1. the gas-phase ligand exchange RuCl4 + SiH2I2 → RuCl3I + SiH2ClI: ωB97M-V//ωB97X-D3(BJ) Eckart tunneling factor at the highest transition state (100 °C) 1, Eckart tunneling factor at the highest transition state (200 °C) 1, Eckart tunneling factor at the highest transition state (300 °C) 1, Eckart tunneling factor at the highest transition state (400 °C) 1